Calculated properties

| Formula | Symmetry | Method | Logarithmic derivative of the magnetic moment with respect to volume | Bulk modulus (K) [GPa] |
|---|---|---|---|---|
| MgCr2Ge4O12 | C2 | r2SCAN+U | 0.10 | 116 |
| orthorhombic V4MoCr3 | #47 | DFT-r2SCAN | 5.93 | 138 |
| Cr3CoP4 | Pm | DFT-r2SCAN | 1.80 | 95.2 |
| orthorhombic HfFe6Al6 | #71 | DFT-r2SCAN | 1.75 | 130 |